| compound | symmetry | case | theory | work function Φ [eV] |
|---|---|---|---|---|
| Nb4W3Mo4 | - | (110) film, about 9 Å thick (on the ordered crystal's own axes), with Co for the outermost W | PBEsol | 4.2 |
| CoCu2Al | R3m | (11-20) surface, 7.8 Å film | vdW-DF2 | 4.6 |
| Au1 Ca3 Ge2 In3(10-10) surface | No. 189 | slab thickness = 6.3 Å | optB88-vdW | 3.6 |
| ZrCo2Ni4 | I4/mmm | (101) surface, 3.7 Å film | r2SCAN | 4.9 |
| Fe1 W3(110) surface | No. 225 | slab thickness = 8.7 Å | PBEsol | 4.9 |
| Cu5 Pt4(001) surface | No. 139 | slab thickness = 5.7 Å | GAM | 5.0 |
| La1 P1 Pt2 Sn1(110) surface | No. 129 | slab thickness = 8.9 Å | HSE06 | 4.1 |
| Sb1 Te2 Ti2 | No. 166 | 2D form, 2 ML | rVV10 | 4.9 |